Simulation summary

formula; space group; system; functional; remark; result
MgCe2Cu2; P4/mbm; -; PBEsol+SOC; doubtful; "largest atomic spin magnetic moment 0.149 μ_B; largest magnitude of the atomic orbital moment μ_L 0.103 μ_B"
La9In3N2; P-3m1; S substituting for N, 1 in 4; DFT (LDA); doubtful: it includes the strain energy of another functional's geometry; substitutional energy 0.16 eV